## bare Mo(110) surface, reaction HCOOH → O2CH* + H* (by O-H scission), 1.12 nm² cell
RPBE//r²SCAN+rVV10 results
remark: not checked against measurements
energy change from isolated reactants to adsorbed products, surface annealed: -1.75 eV

## bare Ru(0001) surface, reaction Ru(EtCp)(dmpd) → C14H19Ru* + H* (by C-H scission; Ru(EtCp)(dmpd) = (2,4-dimethylpentadienyl)(ethylcyclopentadienyl)ruthenium), 1.01 nm² cell
RPBE//r²SCAN+rVV10 results
remark: not checked against measurements
energy change from isolated reactants to adsorbed products, surface annealed: 0.53 eV

## amorphous SiO2 with 4.1 OH per nm², reaction C4H12NOSi* + H* → C4H13NOSi at a full inhibitor layer of bis(dimethylamino)dimethylsilane (bound by SiMe2(NMe2)2 + H* → SiC4H12N* + C2H7N; 2.1 per nm²), 1.45 nm² cell
ωB97M-V//r²SCAN+rVV10 results
remark: r2SCAN+rVV10 missed its lab check on layers' densities and losses; one patch of a glass that a learned potential made; the slab has a lower form
overall reaction energy to the desorbed, non-interacting products: 2.58 eV

## dissociation of adsorbed BHOC(CH3)(CHC(CH3)(O)) into adsorbed BOC(CH3)(CHC(CH3)(O)) and an adsorbed H atom on the (211) surface of Rh
optB88-vdW//rev-vdW-DF2 results
remark: not checked against measurements; a bond is so stretched that an adsorbate may be little more than its pieces
Δ_rE for separately adsorbed species: -0.82 eV

## the reaction chd* → cyclo[CH2CHCHCHCHCH]* + H* on Ir(111), chd: 1,3-cyclohexadiene
r²SCAN+rVV10//rev-vdW-DF2 results
remark: not checked against measurements
Δ_rE for separately adsorbed species: -0.60 eV

## Zn2SiO4 in the amorphous state, reaction Zn-O + H2O → Zn-OH + H-O of one molecule with one Zn-O bond, mean over 3 typical bonds
PBE0-D3(BJ) on r²SCAN+rVV10 geometries results
remark: the same calculation in r2SCAN+rVV10 missed its lab check on reaction energies; a learned potential made the glass; the search is unsure in glasses with a metal; many such bonds gave no path; at some sites the attacked bond doesn't fully break; at some sites it includes a lasting rearrangement of the glass
reaction energy ΔE referenced to the isolated molecule and the bare glass, negative if favorable: 0.38 eV

## the reaction CH3C(C)(CH3)NH2* → CH3C(C)CH3* + NH2* on Ni(111)
RPBE//rev-vdW-DF2 results
remark: not checked against measurements
Δ_rE for separately adsorbed species: -0.16 eV

## TiN(111), with a full layer of O in the places of the next N, and H on one O in three, reaction O-H* + MoCp2H2 → O-MoH(C5H5)2* + H2 (MoCp2H2 = bis(cyclopentadienyl)dihydridomolybdenum), 0.93 nm² cell
RPBE//r²SCAN+rVV10 results
remark: not checked against measurements
overall energy change of reaction from isolated reactants to isolated products: 2.07 eV

## the reaction Rh(Me-amd)* → Rh* + Me-amd* on Al/Rh-terminated RhAl(110), Me-amd: N,N'-dimethylacetamidinate
rev-vdW-DF2 results
remark: this method puts whole depositions too far uphill
Δ_rE for separately adsorbed species: -0.09 eV